r²SCAN run on Ni3Mg2Si Laves phase finished: mean density of states in a window of roughly ±0.2 eV centred on EF = 0.374 states/eV per atom
WC run on Pb (Im-3m) finished: mean density of states in a window of roughly ±0.2 eV centred on EF = 0.575 states/eV per atom, average band velocity magnitude at EF = 13.45 10⁵ m/s
r²SCAN+SOC run on Pb2CdTe3 (I4/mmm), on the lattice of Hg2CdTe3 finished: mean density of states in a window of roughly ±0.2 eV centred on EF = 0.141 states/eV per atom
HSE06 run on LaLuMn2Al6 (Fm-3m) finished: mean density of states in a window of roughly ±0.2 eV centred on EF = 0.209 states/eV per atom
rVV10 run on tungsten arsenide WAs (P4/nmm), fixed WSi cell finished: mean density of states in a window of roughly ±0.2 eV centred on EF = 0.421 states/eV per atom, average band velocity magnitude at EF = 6.765 10⁵ m/s
HSE06 run on Pd2Si (P-62m), +1.5% uniaxial strain along [11-20] finished: mean density of states in a window of roughly ±0.2 eV centred on EF = 0.162 states/eV per atom, energy relative to the unstrained structure = 0.943 meV/atom, uniaxial normal stress (compression negative) = 1.442 GPa
LDA run on Co2CuAl3 intermetallic (P4/mmm) finished: mean density of states in a window of roughly ±0.2 eV centred on EF = 0.412 states/eV per atom
r²SCAN run on V2CO (P63/mmc), [0001], [1-100] shear strain component = +3.6% finished: mean density of states in a window of roughly ±0.2 eV centred on EF = 0.556 states/eV per atom, energy relative to the unstrained structure = 3.629 meV/atom, stress in shear = 3.472 GPa
OFR2 run on BaCdO2 (P4/mmm) finished: mean density of states in a window of roughly ±0.2 eV centred on EF = 0.188 states/eV per atom, average band velocity magnitude at EF = 2.667 10⁵ m/s
PBEsol run on Mo4Cr intermetallic (I4/m) finished: mean density of states in a window of roughly ±0.2 eV centred on EF = 0.677 states/eV per atom
OFR2 run on TiNbZn4 intermetallic (F-43m) finished: mean density of states in a window of roughly ±0.2 eV centred on EF = 1.080 states/eV per atom
r²SCAN run on Lu4SiSe3 (I4/mmm) finished: mean density of states in a window of roughly ±0.2 eV centred on EF = 0.291 states/eV per atom
r²SCAN+SOC run on lead tin sulfide PbSnS3 (Pm-3m), at a pressure of 12 GPa finished: mean density of states in a window of roughly ±0.2 eV centred on EF = 0.215 states/eV per atom
LDA run on Au2Pb3 intermetallic (P63/mmc), biaxial ε∥ = -0.5%, (0001) plane finished: mean density of states in a window of roughly ±0.2 eV centred on EF = 0.489 states/eV per atom
LDA run on TiP-type HfAs finished: mean density of states in a window of roughly ±0.2 eV centred on EF = 0.264 states/eV per atom
PBEsol+SOC run on yttrium copper oxide Y2CuO4 (I4/mmm), fixed Ce2CuO4 cell finished: mean density of states in a window of roughly ±0.2 eV centred on EF = 0.106 states/eV per atom